{"compound": "Cr3IrN", "space_group": "Pm-3m", "system": "(111) surface, ending in Cr3Ir over N and, on the other side, ending in N over Cr3Ir", "method": "r²SCAN", "average surface energy [J/m^2]": 2.42, "azimuthally averaged mean surface stress (tensile > 0) [N/m]": 0.5}
{"compound": "κ-Co3AlC", "space_group": "Pm-3m", "system": "(111) surface, ending in C over Co3Al and, on the other side, ending in Co3Al over C", "method": "r²SCAN", "average surface energy [J/m^2]": 2.42, "azimuthally averaged mean surface stress (tensile > 0) [N/m]": 1.9}
{"compound": "NdFe₃(BO₃)₄ (101̄1) surface", "space_group": "R32, No. 155", "system": "outermost layer O, subsurface O and B and, on the other side, outermost layer O, subsurface O and Fe", "method": "r2SCAN+U", "average surface energy [J/m^2]": 0.85, "offset of occupied surface levels above the VB edge [eV]": 0.71, "azimuthally averaged mean surface stress (tensile > 0) [N/m]": 2.2}
{"compound": "LuPt₂Si₂ (001) surface", "space_group": "P4/nmm, No. 129", "system": "outermost layer Lu, subsurface Pt and, on the other side, outermost layer Si, subsurface 2 Pt", "method": "r²SCAN", "average surface energy [J/m^2]": 1.76, "azimuthally averaged mean surface stress (tensile > 0) [N/m]": 0.1}
{"compound": "Hf₃SiO₈ (001) surface", "space_group": "I4̄2m, No. 121", "system": "outermost layer 2 O, subsurface HfSi and, on the other side, outermost layer 2 O, subsurface 2 Hf", "method": "r²SCAN", "average surface energy [J/m^2]": 1.43, "offset of occupied surface levels above the VB edge [eV]": 0.32, "surface LUMO depth below the bulk conduction band minimum [eV]": 0.25, "azimuthally averaged mean surface stress (tensile > 0) [N/m]": 3.7}
{"compound": "Cu₂GaAlTe₄ (101) surface", "space_group": "I4̄, No. 82", "system": "outermost layer Cu, subsurface Te, Cu, Te and Ga and, on the other side, outermost layer Te, subsurface Al", "method": "r2SCAN+rVV10", "average surface energy [J/m^2]": 0.59, "azimuthally averaged mean surface stress (tensile > 0) [N/m]": 0.1}
{"compound": "YCuHfS₄ (110) surface", "space_group": "Imma, No. 74", "system": "outermost layer a half-occupied layer of Cu, subsurface YHfS₄", "method": "r²SCAN", "average surface energy [J/m^2]": 0.53, "azimuthally averaged mean surface stress (tensile > 0) [N/m]": -0.1}
{"compound": "RhGa₃ (001) surface", "space_group": "P4₂/mnm, No. 136", "system": "outermost layer 1.5 Ga (out of 2 Ga), subsurface RhGa and, on the other side, outermost layer 0.5 Ga (out of 2 Ga), subsurface RhGa", "method": "r²SCAN", "average surface energy [J/m^2]": 1.01, "azimuthally averaged mean surface stress (tensile > 0) [N/m]": 1.0}
{"compound": "Ba₄Mg(CN₂)₄F₂ (001) surface", "space_group": "P2₁/c, No. 14", "system": "outermost layer N, subsurface C, BaN (out of BaN₂) and BaN₂ and, on the other side, outermost layer N (out of BaN₂), subsurface C, BaN and MgF₂", "method": "r²SCAN", "average surface energy [J/m^2]": 0.70, "offset of occupied surface levels above the VB edge [eV]": 0.50, "surface LUMO depth below the bulk conduction band minimum [eV]": 0.30, "azimuthally averaged mean surface stress (tensile > 0) [N/m]": 0.2}
{"compound": "Mg2CdSe3", "space_group": "Cc", "system": "(33-1) surface, ending in Mg2CdSe3 over Mg2CdSe3", "method": "r2SCAN+rVV10", "average surface energy [J/m^2]": 0.58, "azimuthally averaged mean surface stress (tensile > 0) [N/m]": 0.1}
{"compound": "Lu₂BiO₂ (101) surface", "space_group": "I4/mmm, No. 139", "system": "outermost layer Bi, subsurface O and, on the other side, outermost layer O, subsurface Lu", "method": "r²SCAN", "average surface energy [J/m^2]": 0.99, "azimuthally averaged mean surface stress (tensile > 0) [N/m]": 0.3}
{"compound": "Hf₃Zn₃N (111) surface", "space_group": "Fd3̄m, No. 227", "system": "outermost layer N (out of Zn₃N), subsurface Zn and, on the other side, outermost layer 3 Zn (out of Zn₃N), subsurface Zn", "method": "r²SCAN", "average surface energy [J/m^2]": 1.95, "azimuthally averaged mean surface stress (tensile > 0) [N/m]": 0.2}
{"compound": "Ag₃BiTe₄ (001) surface", "space_group": "C2/m, No. 12", "system": "outermost layer a half-occupied layer of AgBi, subsurface Te", "method": "r2SCAN+rVV10", "average surface energy [J/m^2]": 0.49, "azimuthally averaged mean surface stress (tensile > 0) [N/m]": 0.0}
{"compound": "Y2IrAgC", "space_group": "P4/mmm", "system": "(110) surface, ending in 2 Y over IrAgC and, on the other side, ending in IrAgC over 2 Y", "method": "r²SCAN", "average surface energy [J/m^2]": 1.71, "azimuthally averaged mean surface stress (tensile > 0) [N/m]": 1.0}
{"compound": "ErPdTl (112̄1) surface", "space_group": "P6̄2m, No. 189", "system": "outermost layer Pd, subsurface Tl and, on the other side, outermost layer 2 Pd, subsurface 2 Er", "method": "r²SCAN", "average surface energy [J/m^2]": 1.05, "azimuthally averaged mean surface stress (tensile > 0) [N/m]": 1.3}
{"compound": "SrCuPS₄ (112) surface", "space_group": "I4̄, No. 82", "system": "outermost layer S, subsurface SrCuP and, on the other side, outermost layer S, subsurface 2 S", "method": "r2SCAN+rVV10", "average surface energy [J/m^2]": 0.26, "azimuthally averaged mean surface stress (tensile > 0) [N/m]": 0.2}